Compound & Space group & System & Theory & Remark & Effective mass of electrons [m_e] & measured \\
\hline
Rh3Li2NaS6 & R-3, #148 & -0.8% axial strain in the [0001] direction & r2SCAN & doubtful & 0.62 & - \\
C24H28N2O4 & C2/c & at 3 GPa & r2SCAN+rVV10 & - & 1.29 & - \\
GaCaF5 & Immm, #71 & - & r2SCAN & - & 0.58 & - \\
Zn3In2Se6 & R3 & +2.25% uniaxial strain along [11-20], other dimensions held & r2SCAN & - & 0.14 & - \\
urea (CH4N2O) & P-421m, #113 & - & HSE06+D3 & - & 0.78 & - \\
HgI2 & Cmc21 & - & LDA & - & 0.71 & HgI2 (phase not stated): electron mass 0.39 m_e (along c, polaron mass, at 5 K or lower, cyclotron resonance) \\
C4H12Ag2N4O8Pt & P21/c, #14 & 2 GPa & r2SCAN+D3(BJ) & - & 1.98 & - \\
ordered PbS0.2Te0.8 & R-3m, #166 & +2.25% biaxial strain parallel to (11-20) & MS2 & - & 0.14 & - \\
ordered Cd0.75Hg0.25Te & Fmm2, #42 & -0.75% axial strain in the [110] direction & r2SCAN & - & 0.06 & - \\
β-quartz SiO2 & - & -1.6% axial strain in the [0001] direction & LDA & - & 0.53 & SiO2 (amorphous): electron mass 0.5 m_e (film, tunnelling effective mass, thermally grown thin oxide, Fowler-Nordheim tunnelling) \\
ScGaNb2O8 & P-1 & +4.5% biaxial strain in the (010) plane, other dimensions held & r2SCAN & doubtful & 1.97 & - \\
FeNO4 & C2, #5 & - & PBEsol & doubtful & 7.25 & - \\
ZnGeIn2O5 & P3m1, #156 & - & r2SCAN+rVV10 & - & 0.23 & - \\
C13H10N4Se5 & C2, #5 & - & r2SCAN+D3(BJ) & doubtful & 2.76 & - \\
ordered Al0.75Ga0.25O & C2, #5 & +1% biaxial strain parallel to (001) & MS2 & doubtful & 0.92 & - \\
BaPbHgO2I2 & Cm & - & vdW-DF-C09 & doubtful & 0.51 & - \\